Calculated properties

Calculations on a slab model of the (100) surface of YPO4 (slab thickness of about 10 Å) with DFT-LDA yield an electron affinity of 2.39 eV.
Calculations on a neutral S vacancy (3-fold site) in a sheet of Cd2SbPS6 (30-atom cell) with GGA-PBEsol (remark: doubtful) yield an electron affinity of 4.52 eV.
Calculations on a two-dimensional (2D) nanosheet of Ge4H (outermost H replaced by Br) with rSCAN yield an electron affinity of 5.23 eV.
Calculations on a two-dimensional (2D) nanosheet of GaTe (R3m, No. 160) (layer count 4) with DFT-LDA (remark: doubtful) yield an electron affinity of 4.53 eV.
Calculations on P substituting for C in a sheet of C (1 in 32) with r²SCAN yield an electron affinity of 4.06 eV.
With GGA-PBE, we obtain for the (100) face of CSi3 (Fmm2, No. 42) (slab thickness = 6.8 Å) an electron affinity of 4.35 eV.
With HSE, we obtain for the (11-20) face of ordered InAs0.5Sb0.5 (P3m1, No. 156) (slab thickness = 6.8 Å) an electron affinity of 4.05 eV.
Calculations on the (100) surface of Li3AgCl3Br (I4mm) (5.2 Å film) with GGA-PBE yield an electron affinity of 3.12 eV.
Calculations on the (010) surface of Pb3Cd2Se5 (C2/m) (12.0 Å film) with HSEsol yield an electron affinity of 3.53 eV.
With HSE06@PBE, we obtain for the (100) face of ordered GaP0.5As0.5 (P-4m2, No. 115) (slab thickness = 17.7 Å) an electron affinity of 3.87 eV.
With r²SCAN, we obtain for the (010) face of monoclinic Li2ZrO3 (slab thickness = 4.5 Å) an electron affinity of 2.73 eV.
As measured, SiO2 (phase not stated) has an electron affinity of 0.9 eV. With PBE+D3(BJ), we obtain for the (001) face of low cristobalite (SiO2) (slab thickness = 5.3 Å) an electron affinity of 4.15 eV.
Calculations on Br_Cl (next to 2 Ti) in a sheet of ZnTiO2Cl2 (1 out of 8) with GGA-PBE (remark: doubtful) yield an electron affinity of 5.24 eV.
With HSE06@PBE, we obtain for the (001) surface of Na5Cl3Br2 (C2/m) (12.8 Å film) an electron affinity of 1.79 eV.
With GGA-PBE, we obtain for the (11-20) surface of MgZnSe2 (P3m1) (6.1 Å film) an electron affinity of 3.48 eV.
Calculations on the (11-20) face of ordered Ga0.5Al0.5P (P3m1, No. 156) (slab thickness = 5.7 Å) with HSE06@PBE yield an electron affinity of 4.32 eV.
With DFT-LDA, we obtain for the (11-20) face of ordered Ga0.5Al0.5As (P3m1, No. 156) (slab thickness = 4.0 Å) an electron affinity of 3.77 eV.
Calculations on a two-dimensional (2D) nanosheet of Sc2F3Br3 (R3, No. 146) (layer count 3) with DFT-LDA (remark: doubtful) yield an electron affinity of 3.70 eV.
With GGA-PBE, we obtain for the (110) surface of CaSeO3 (Pnma) (7.8 Å film) an electron affinity of 1.97 eV.
With PBE+D3, we obtain for the (11-20) surface of HgCd2S2Se (P3m1) (4.2 Å film) an electron affinity of 3.92 eV.
Experiment gives CdS (P63mc) an electron affinity of 4.5 eV. With GGA-PBE, we obtain for the (10-10) face of wurtzite CdS (slab thickness = 14.5 Å) an electron affinity of 4.60 eV.
Calculations on the (110) face of chalcopyrite MgSiN2 (I-42d, No. 122) (slab thickness = 9.8 Å) with SCAN yield an electron affinity of 2.55 eV.
With GGA-PBEsol, we obtain for a slab model of the (10-10) surface of Sc2AlN3 (parent-cubic {211} orientation, with a thickness of about 8 Å) an electron affinity of 3.00 eV.
Calculations on the (101) face of Bi2O2Se (I4/mmm, No. 139) (slab thickness = 3.7 Å) with PW91 yield an electron affinity of 3.22 eV.
Experiment gives Al2O3 (phase not stated) an electron affinity of 1.92 eV. With GGA-PBE, we obtain for the (001) face of theta-Al2O3 (slab thickness = 22.0 Å) an electron affinity of 3.70 eV.
With HSE, we obtain for a slab model of the (001) surface of ordered Zr0.5Ti0.5O2 (~8 Å thick ({001} of the parent tetragonal lattice), outermost O replaced by S) an electron affinity of 4.96 eV.
In the lab, MgO (Fm-3m) shows an electron affinity of 1 eV. With PBE+D3, we obtain for the (110) face of MgO (Fm-3m, No. 225) (slab thickness = 9.0 Å) an electron affinity of 2.63 eV.
With HSE, we obtain for a slab model of the (110) surface of InP (thickness of about 8 Å, with substitution of the outermost P by N) (remark: doubtful: the step to a band edge, which was taken from another method's bands, may not hold here) an electron affinity of 4.85 eV.
Measurements on SrO (Fm-3m) find an electron affinity of 1 eV. With GGA-PBEsol, we obtain for the (110) face of B1 SrO (slab thickness = 5.4 Å) an electron affinity of 1.80 eV.
Calculations on the (100) face of alpha-CdSO4 (slab thickness = 6.6 Å) with r²SCAN+D4 yield an electron affinity of 4.48 eV.
With GGA-PBEsol, we obtain for a slab model of the (001) surface of Ba2SnO4 (thickness of about 13 Å, with substitution of the outermost Ba by Pb) an electron affinity of 2.83 eV.
With LAK, we obtain for the (111) surface of cubic Ag2O (Pn-3m) (8.3 Å film) an electron affinity of 4.55 eV.